formula  space group  system  method  remark  result
surface reaction HCOOH(ads) → CHOH(ads) + O(ads) on Ir(111) precovered with 1.2 ethylcyclopentadienyl groups per nm²  -  A = 1.61 nm²  RPBE//rev-vdW-DF2  any barrier to entering the layer is left out  TS energy vs. gas-phase reactant 1.14 eV
vacuum-separated Hf0.5Zr0.5O2 (112) slab containing 8 cation planes and constructed from the tetragonal structure (space group P42/nmc)  -  3 HCl adsorbed on each side of the slab per 37 Å² cell, Hf and Zr on alternating planes, indexed to a 3.6 × 3.6 × 5.2 Å bulk cell  LDA on r2SCAN+rVV10 geometries  not checked against measurements; it may have no barrier to the lower form; only metastable  excess energy over the bulk monoclinic (P21/c) polymorph and free HCl molecules at 0 K -97.9 meV per cation
amorphous indium-gallium oxide (1:5 In:Ga)  -  O atom (bonded to 1 In and 2 Ga; 2.61 Å from the defect) at interstitial H (charge -1; as H on metal; nearest metals Ga at 1.6 Å, In at 2.1 Å, Ga at 3.0 Å, Ga at 3.0 Å and Ga at 3.3 Å)  HSE06 on r2SCAN geometries  such values missed their lab check; a learned potential made the glass; usually not the lowest form at this charge  ¹⁷O quadrupole coupling constant (C_Q) 4.19 MHz
bare (0001)-oriented β-Si3N4 surface  -  reacted AlMe2(OiPr) (split into Al (on N), 2 × CH3 (on Si) and C3H7O (on Si)), surface coverage 0.67 nm⁻²  r2SCAN on r2SCAN+rVV10 geometries  the surface is metastable, as it has a lower form; other products may be lower  ΔE_vac (adsorbate-covered minus adsorbate-free surface) -0.75 eV
unfunctionalized NiAl(110)  -  ordered monolayer of the carboxylic acid C5H10O2 (R-COOH → RCOO* + ½ H2, R = butyl)  BEEF-vdW on rev-vdW-DF2 geometries  not checked against measurements; a small difference, which magnifies errors  incremental reaction energy per added molecule (3.46 → 4.33 nm⁻², negative if exothermic) -2.1 eV
single Ti atom on free-standing ML 1T-PtS2 with a top-bottom S vacancy pair at the shortest possible separation  -  -  r2SCAN+rVV10  not checked against measurements; may not be converged; the empty opening is metastable; a lower state that displaces an atom of the sheet isn't counted  barrier to cross the sheet from its most stable binding site 0.47 eV
Hf(NH2)F3* → Hf(NH)F3* + H* on Hf/N-terminated HfN(100)  -  -  harmonic transition-state theory on rev-vdW-DF2  this method missed its lab check on barriers; the barrier may be too low, as DFT didn't follow the whole path  log10 of the rate constant of the forward reaction in s⁻¹ at 200 °C 3.9; log10 of the rate constant of the forward reaction in s⁻¹ at 300 °C 5.6; log10 of the rate constant of the forward reaction in s⁻¹ at 400 °C 6.8; lg(k_rev/s⁻¹) at 300 °C, site-normalised, unit coverages 1.3
Pca2_1 HfO2 (101) slab in vacuum (8 cation layers)  -  4 adsorbed H2O per face in a 36 Å² cell, negative face given 1 H⁺ taken from the positive face, polar direction c  r2SCAN on r2SCAN+rVV10 geometries  not checked against measurements; the bare film is only metastable  reaction energy ΔE_rxn for H2O uptake (per cell, bare-film reference, negative if downhill) -11.792 eV
α-GaN  -  Ir(Ga) defect, charge 0, spin 1, about Cs symmetry, nucleus: Ga with 4 N at 1.91 to 1.95 Å, 3.25 Å from the atom with the most spin, mean of 2 alike  r2SCAN on HSE06 geometries  the isotropic part lacks core polarization; in a test radical the isotropic part was over 25% off the all-electron value  isotropic hyperfine parameter a(⁶⁹Ga) 18.8 MHz; axial hyperfine coupling constant b of ⁶⁹Ga (with A∥ = a + 2b) 1.60 MHz
a-ZrSiO4  -  one Ne atom  transition-state theory on r2SCAN+rVV10  not checked against measurements; a learned potential made the glass; uncertain by an order of magnitude or more; a real film may be far more permeable  log10 of the permeation coefficient in mol/(m·s·Pa) (low-pressure limit, 25 °C, median of 5 cells) -34.2; log10 of the permeation coefficient in mol/(m·s·Pa) (low-pressure limit, 200 °C, median of 5 cells) -26.6; log10 of the permeation coefficient in mol/(m·s·Pa) (low-pressure limit, 400 °C, median of 5 cells) -22.8; log10 of the permeation coefficient in mol/(m·s·Pa) (low-pressure limit, 900 °C, median of 5 cells) -18.9
amorphous gallium-zinc oxide (1:1 Ga:Zn)  -  Zn atom (bonded to 4 O; 2.42 Å from the defect) at interstitial H (charge +1; as a hydroxyl; nearest metals Zn at 2.2 Å, Ga at 2.3 Å, Zn at 2.4 Å, Zn at 2.6 Å and Ga at 2.6 Å)  r²SCAN  such values missed their lab check; a learned potential made the glass  C_Q (e²qQ/h) of ⁶⁷Zn 17.7 MHz; η (EFG) 0.10
parallel bilayer of boron phosphide sliding from Ab Bc to Ab Ca stacking  -  stacking written from the bottom layer up, anion sites capitalized  LDA  not checked against measurements  formation energy of a shear domain wall within the FK model 0.826 eV/nm; tensile DW energy (FK model) 1.385 eV/nm; FK-model width of a tensile domain boundary 7.53 nm
amorphous In-Ga-Zn oxide (In:Ga:Zn = 10:1:1)  -  105 O atoms, defect-free, quenched sample 5  r²SCAN  not checked against measurements; a learned potential made the glass  mean O 1s core-level binding-energy shift in the initial-state approximation for the 12 sites coordinated by 2 In and 1 Ga, referenced to the mean of all O sites 0.03 eV; average O 1s binding energy of the 3 atoms bound to 2 In, 1 Ga and 1 Zn relative to that of all O atoms (initial-state approximation) 0.32 eV; mean O 1s core-level binding-energy shift in the initial-state approximation for the 3 sites coordinated by 2 In and 1 Zn, referenced to the mean of all O sites -0.47 eV; initial-state ΔBE(O 1s), avg. of the 24 atoms bonded to 3 In vs. avg. of all O -0.30 eV; mean O 1s core-level binding-energy shift in the initial-state approximation for the 9 sites coordinated by 3 In and 1 Ga, referenced to the mean of all O sites 0.32 eV; mean O 1s core-level binding-energy shift in the initial-state approximation for the 15 sites coordinated by 3 In and 1 Zn, referenced to the mean of all O sites 0.06 eV
ClF3 adsorbed on bare Pt(111)  -  coverage 0.94 per nm², intact  r2SCAN+rVV10  at best metastable, as a reacted form is lower in r2SCAN+rVV10  deformation energy of the substrate 0.00 eV; adsorbate deformation energy 0.01 eV; interaction energy (E_int) of the distorted fragments, adsorbate and surface -0.46 eV; E_ads,nl (nonlocal dispersion part of the adsorption energy) -0.29 eV; change in vibrational zero-point energy (ZPE) due to adsorption -0.01 eV; largest harmonic wavenumber of the adsorbed species 640 cm^-1
zinc-blende GaP  F-43m  Tc on Ga's site, charge -1, spin 1/2, about C3v symmetry  PBEsol on HSE06 geometries  -  integrated spin density summed over all Ga sites 0.25 electrons; integrated spin density summed over all P sites 0.34 electrons; integrated spin density summed over all Tc sites 0.42 electrons
adsorbed Pt monomer at a type-B step (triangular microfacet) on Zr(0001)  -  -  PBEsol  -  energy at the lower step edge relative to the terrace -0.358 eV
hexagonal La2O3 with a bare (0001) surface  -  surface O atom (bonded to O and 3 La; 1.4 Å below the adsorbate-free surface's top heavy atom) beside reacted SF6 (split into F4S (on La) and 2 × F (on La)), surface coverage 0.83 nm⁻²  r2SCAN on r2SCAN+rVV10 geometries  other products may be lower  Bader effective charge of oxygen in the ground state -0.76 e
Ru substituting for Ni at the Σ5 (310)[001] symmetric tilt grain boundary in fluorite NiSi2  -  Ni substitutional site, 2.7 Å off the boundary plane, 1 solute/0.92 nm²  r²SCAN  not checked against measurements  ΔE_seg from a substitutional site in bulk NiSi2 (negative = attractive) 0.55 eV
Co2Si  Pnma  randomly placed Co vacancies, 12.0 per 100 lattice sites, or 18% of the Co sites, begun with parallel moments  LDA on PBEsol geometries  any ferromagnetism of this host is weak, and may not be real; a cell changed shape, which a film might not allow  DOS at EF 0.91 states/(eV atom)
Co  Fm-3m, no. 225  P(i) defect, FM, alternative low-energy site, P with 6 Co neighbours, Co host atoms displaced from their lattice positions, 1.32 Å from the closest ideal Co site  RPBE  not checked against measurements  ΔE above the RPBE lowest-energy site, where P has 6 Co neighbors, excluding ZPE 0.03 eV
silver diffusion along the CSL heterointerface of Cu(111) and Ti(0001)  -  4:3 surface cells in registry, relative rotation 30°, titanium strained by -0.6% and -0.6%  RPBE  the same calculation in r2SCAN missed its lab check; an idealized interface  Q ∥ [-101] (incl. any defect formation) 1.26 eV; Q ∥ [1-21] (incl. any defect formation) 1.26 eV
diamond cubic Si  Fd-3m, no. 227  C(Si)–Bi(Si) center, net magnetization 1 μB (q = 0), 0 μB (q = -1)  r²SCAN  such energies were too low in their lab check  vertical absorption energy for exciting an electron from the defect at charge -1 to the conduction band 0.15 eV; vertical optical emission energy, defect to valence band, charge -1 before capture 0.62 eV
third transition state in the aqueous cleavage of the Sn-O bond of Sn(OH)3-OGa(OH)2(H2O) (a cluster model of an oxide of In, Ga, Zn or Sn, such as IGZO or ITO) by HF with H3O⁺  -  3 further explicit waters, etchant at 1 mol/L, its parts already together, a path on which the metal first binds the new group; at this point: Sn-O breaks  B3LYP-D4/C-PCM  -  internuclear distance of the scissile Sn–O bond to the leaving group 2.903 Å; magnitude of the unstable-mode frequency 80 cm^-1
otherwise clean Si(001)-2×1 with a top layer of Ge  -  reaction CH2* → CH* + H* (decomposition of an adsorbed fragment; the group's H moves to a surface Ge atom that is two bonds from its site) bridging the two atoms of one dimer (Ge and Ge), simulation cell of area 2.36 nm²  transition-state theory on rev-vdW-DF2//r2SCAN+rVV10  r2SCAN+rVV10 missed its lab check on barriers  log10 of the barrier-crossing rate constant (k in s⁻¹) at 400 °C -4.6; log10 of the barrier-crossing rate constant (k in s⁻¹) at 600 °C -0.5; log10 of the barrier-crossing rate constant (k in s⁻¹) at 800 °C 2.1; log10 of the barrier-crossing rate constant (k in s⁻¹) at 1000 °C 3.9